Task: estimate the PBEsol result for trigonal CdS₄Zn₃ (space group P3m1).
Answer: formation enthalpy -0.74 eV/atom

Task: estimate the PBE result for Sn4Se5S3 (space group Cm).
Answer: unit-cell parameter a 13.28 Å, lattice constant b 7.603 Å, unit-cell parameter c 7.793 Å, mass per unit volume 4.993 g/cm3, average nearest-neighbor distance 2.668 Å and β angle of the conventional unit cell 125.3 deg

Task: estimate the r2SCAN result for orthorhombic Ge₄Si₃Sn (space group I2₁2₁2₁).
Answer: volume per atom 22.9 Å³ per atom

Q: What does vdW-DF-cx give for Ta2Nb3C5 (space group P-6m2) (remark: doubtful: it includes the strain energy of another functional's geometry)?
A: The formation enthalpy is -0.29 eV/atom.

Q: What does HSE06@PBE give for a nanosheet of GaInS₂ (remark: doubtful)?
A: The E_vac − E_VBM is 6.75 eV.

Q: What does PBEsol give for delafossite CoO₂Pt (-1.5% uniaxial strain along [11-20]) (remark: doubtful)?
A: The E_strained − E_unstrained is 2.176 meV/atom.

Q: What does r2SCAN+rVV10 give for monoclinic HfSSe (space group P2/m) (+0.75% biaxial strain in the (100) plane)?
A: The calculated E_g^dir is 0.979 eV.

Q: What does LDA give for a nanosheet of I₂Li₄O (+2.25% biaxial strain in its plane)?
A: The E_vac − E_VBM is 6.32 eV.

Task: estimate the GFN1-xTB (tight binding) result for monoclinic C₄TaTi₂V (space group C2/m) (-1.5% biaxial strain in the (001) plane).
Answer: E_strained − E_unstrained 7.994 meV/atom and mean in-plane stress (negative in compression) -10.53 GPa

Task: estimate the PBEsol result for tetragonal I₅Pb₂Rb (space group I4/mcm) (at 6 GPa).
Answer: directionally averaged hole effective mass (harmonic mean) 0.564 m0

Task: estimate the PBEsol result for rhombohedral S₄Se₃Zn₇ (space group R3m) (-0.8% biaxial strain in the (0001) plane).
Answer: directionally averaged hole effective mass (harmonic mean) 0.358 m0, E_strained − E_unstrained 1.372 meV/atom and mean in-plane stress (negative in compression) -1.180 GPa

Task: estimate the LDA result for hexagonal Ni₃Sb (space group P6₃/mmc) (+1.5% biaxial strain in the (0001) plane).
Answer: calculated energy band gap 0.00 eV